First-principles data

SevenNet-l3i5 (machine-learned potential) gives Ba2TiSnO6 [P4/mmm] (-2% biaxial strain in the (001) plane) a strain energy E_s of 11.17 meV per atom and an average in-plane stress (tensile positive) of -6.681 GPa.

PET-OMat-S+D3(BJ) (machine-learned potential) predicts that Ga2SiTe [#156] (+2% biaxial strain in the (0001) plane, other dimensions held) has a strain energy E_s of 8.219 meV per atom and an average in-plane stress (tensile positive) of 2.480 GPa.